DFT (LDA) run on Mg-In compound Mg₅In in Amm2, No. 38, (100) surface plane, 9.7 Å film (remark: doubtful: it includes the strain energy of another functional's geometry) finished: surface energy = 0.79 J/m2
PET-OMat-S (machine-learned potential) run on FeCu₃Sb₄Te₄ in Pm, No. 6 (remark: not the ground state) finished: formation energy = 0.04 eV/atom
DFT-r2SCAN run on IrRh3 in I4/mmm, Mn substituting for Rh (site 1 of 2), 1 in 24 finished: lattice constant a = 3.807 Å, lattice constant c = 7.628 Å, mean distance from the doped site to its 12 nearest neighbours = 2.696 Å, change in volume per atom = -0.004 %
DFT-PBEsol run on ordered InP₀.₅Sb₀.₅ in P1̄, No. 2 finished: density of states within about 0.4 eV of the Fermi level = 0.328 states/eV per atom
PET-MAD-S 1.6 (machine-learned potential) run on CdZn5S4Te2 in P3m1, neutral Zn vacancy (site 5 of 5), 36-atom cell, from the pure elements finished: formation energy = 3.89 eV
WC run on In3Au4Sb3Bi2 in Cm, neutral Au vacancy (next to 3 Bi and 5 Sb), 36-atom cell finished: density of states within about 0.4 eV of the Fermi level = 0.405 states/eV per atom
SevenNet-0 (machine-learned potential) run on Ru-Co-Al compound RuCo₅Al₆ in Cmmm, No. 65 finished: lowest optical phonon at the zone centre (negative if imaginary) = 102.6 cm⁻¹
MACE-MPA-0 (machine-learned potential) run on zirconium cobalt nickel silicide (ZrCo₃Ni₃Si₆) in Cmm2, No. 35 finished: volume = 12.1 Å³/atom
DFT-PBEsol run on Y-Pd compound Y₃Pd₂ in P4/mbm, No. 127, neutral Pd-on-Y antisite (Pd_Y) (4-fold site), 30-atom cell, Pd-rich finished: formation energy = -2.04 eV
DFT-HSE06 run on Mg-Y-Ag compound MgY₂Ag₅ in I4/mmm, No. 139, neutral Ag vacancy (V_Ag) (next to 8 Ag, 2 Mg and 4 Y), 32-atom cell finished: density of states within about 0.4 eV of the Fermi level = 0.444 states/eV per atom
DFT-r2SCAN run on strontium lead titanium oxide (SrPbTi₆O₁₄) in Pm, No. 6 finished: mean distance from Pb to its 5 nearest neighbours = 2.484 Å, mean distance from Sr to its 5 nearest neighbours = 2.534 Å
PET-MAD-S 1.6 (machine-learned potential) run on CsAgPSe3 in P21/c, neutral Se vacancy (site 2 of 3), 24-atom cell, from the pure elements finished: formation energy = 1.08 eV